Calculated properties

amorphous SiO2 on amorphous InGaZnO4 (model 2), In atom (bonded to 5 O at 2.03 to 2.34 Å; 2.4 Å from the defect's centre; 1.4 Å into the amorphous InGaZnO4 from the interface) at an O vacancy (charge +2; 0.4 Å into the amorphous SiO2 from the interface) in a stack | HSE06 (remark: one small model of the interface; includes a wider rearrangement of the stack) | ground-state In partial charge from intrinsic atomic orbitals: 1.28 e
amorphous Al₂O₃/amorphous InGaZnO₄ heterostructure, In atom (bonded to 5 O at 2.12 to 2.35 Å and 1 N at 2.26 Å; bonded to the added N; 1.0 Å into the amorphous InGaZnO4 from the interface) at an O vacancy with added NH (charge +2; 1.4 Å into the amorphous InGaZnO4 from the interface) in a stack | HSE06 (remark: one small model of the interface; includes a wider rearrangement of the stack; the passivant doesn't stay bonded at the defect) | ground-state In partial charge from intrinsic atomic orbitals: 1.21 e